compound, space group, system, method, remark, result, observed
AlSc5N6, "P2/m, no. 10", -, r²SCAN0, -, "calculated direct gap E_g,dir 2.140 eV", -
HgMg5S4Te2, R3, -, HISS, -, "calculated direct gap E_g,dir 2.683 eV; directionally averaged hole effective mass (harmonic mean) 0.860 mₑ; Hill-averaged shear modulus G_H 17.86 GPa; aggregate Young's modulus Y (VRH) 48.01 GPa; elastic stiffness c11 77.39 GPa; elastic stiffness c12 41.94 GPa", -
AgPO3, "C2/m, no. 12", lattice parameters set to AgAsO3 values, r²SCAN50, -, "calculated direct gap E_g,dir 5.526 eV", -
Ag2LiSbS4, "I-4, no. 82", [110] axis strained uniaxially by -1%, HSE06 hybrid DFT, -, "calculated direct gap E_g,dir 1.989 eV; E_strain 0.347 meV/atom; applied uniaxial stress (σ > 0 for tension) -0.462 GPa", -
Sn2Ba3O7, "Cmmm, no. 65", +1% (001) biaxial strain, HSE06 hybrid DFT, -, "calculated direct gap E_g,dir 3.502 eV", -
rocksalt ZnO, -, -, HSE06 hybrid DFT, -, "calculated direct gap E_g,dir 3.912 eV", ZnO (P63mc): band gap = 3.2 eV (300 K)
ordered Hf0.25Zr0.25Ti0.5NiGe, "Pm, no. 6", +1.12% shear deformation between [010] and [001], HSE06 hybrid DFT, -, "calculated direct gap E_g,dir 0.783 eV; E_strain 0.571 meV/atom; shear stress component 1.047 GPa", -
PdSnSeS2, C2/m, -, r2SCAN meta-GGA, -, "calculated direct gap E_g,dir 1.544 eV", -
AgNaTe, "P6_3/mmc, no. 194", -, DFT-LDA, doubtful: the gap is so narrow that the bands may be crossed or inverted, "calculated direct gap E_g,dir 0.143 eV", -
ScAu2F5, "Immm, no. 71", at 6 GPa, HSE06 hybrid DFT, -, "calculated direct gap E_g,dir 1.690 eV", -
HfRb2Br4I2, "C2/m, no. 12", -, r2SCAN meta-GGA, -, "calculated direct gap E_g,dir 3.197 eV", -
Ba2LaNbO6, C2/m, -, r2SCAN meta-GGA, -, "calculated direct gap E_g,dir 3.710 eV", -
BFCl2, "Cmcm, no. 63", at 3 GPa, r²SCAN+D3(BJ), -, "calculated direct gap E_g,dir 5.504 eV", -
Sn2As2Te5, "P-3m1, no. 164", -1% (0001) biaxial strain, DFT-LDA, -, "calculated direct gap E_g,dir 0.216 eV", -
Sb2S3, "P-3m1, no. 164", -, rev-vdW-DF2, -, "calculated direct gap E_g,dir 0.398 eV", "Sb2S3 (Pnma): smallest direct gap = 1.72 eV (single crystal, optical absorption)"
Na2KPO3S, "Cm, no. 8", -1% (001) biaxial strain, DFT-LDA, -, "calculated direct gap E_g,dir 4.105 eV", -
CdZn2S2Se, R3m, -, HSE06 hybrid DFT, -, "calculated direct gap E_g,dir 1.771 eV", -
RbScO2, P4/nmm, at 3 GPa, DFT-LDA, -, "calculated direct gap E_g,dir 3.530 eV", -
Ba2AuP, R3m, -, HSE06 hybrid DFT, -, "calculated direct gap E_g,dir 1.355 eV", -
TlAsF6, "R-3, no. 148", +3% (11-20) biaxial strain, revTPSS, -, "calculated direct gap E_g,dir 5.297 eV", -
Mg2C3, "C2/m, no. 12", [001] axis strained uniaxially by +2.4%, DD-RSH-CAM, -, "calculated direct gap E_g,dir 3.175 eV", -
ordered Sr0.5Ca0.5ZrN2, "P4mm, no. 99", -, r²SCAN0, -, "calculated direct gap E_g,dir 3.471 eV", -
Ga2InBAs4, "R3m, no. 160", -0.8% (0001) biaxial strain, HISS, doubtful, "calculated direct gap E_g,dir 0.442 eV", -
BeMg3Te4, Cm, "-1.5% uniaxial strain along [010], other dimensions held", CAM-B3LYP, -, "calculated direct gap E_g,dir 5.959 eV", -
ordered In0.2Ga0.2Al0.6P, "R3m, no. 160", -, DFT-LDA, -, "calculated direct gap E_g,dir 1.252 eV", -
MgBe3S3Se, "P3m1, no. 156", -, r2SCAN meta-GGA, -, "calculated direct gap E_g,dir 4.104 eV", -
BiCdCsCl6, "P312, no. 149", lattice parameters set to TlCdBiCl6 values, HSE06 hybrid DFT, -, "calculated direct gap E_g,dir 5.010 eV", -
Pb3CdTeSSe2, "Amm2, no. 38", -, HISS+SOC, doubtful: the gap is so narrow that the bands may be crossed or inverted, "calculated direct gap E_g,dir 0.496 eV", -
AlSr2AsO6, "Fm-3m, no. 225", -, DFT (PBEsol), -, "calculated direct gap E_g,dir 1.477 eV", -
Ba3Cd3SbAs2H3, R3, on the lattice of Ba3Mg3SbAs2H3, HSEsol, -, "calculated direct gap E_g,dir 1.855 eV", -
ZnBa2F6, "P-3m1, no. 164", -, HSE06 hybrid DFT, -, "calculated direct gap E_g,dir 8.177 eV", -
SnCd4S5, "Imm2, no. 44", -, DD-r²SCANH, -, "calculated direct gap E_g,dir 2.500 eV", -